Formula, System, Theory, Nb partial atomic charge (IAO) [e], Mean IAO partial charge per coordinated H2PO4 [e], Average IAO charge per water ligand [e], net IAO charge on coordinated hydroxide [e], IAO-derived charge on the oxo (=O) ligand [e], q_IAO(most positive H) [e]
aqueous [NbO(H2PO4)2(OH)(H2O)2], "distorted octahedral, singlet, ligand bound by 2 phosphoryl O, protonated at phosphoryl O ×4; ligand, in any protonation state: phosphate", ωB97M-V/SMD//B3LYP-D4 with no outer waters, 1.84, -0.57, 0.14, -0.36, -0.63, 0.453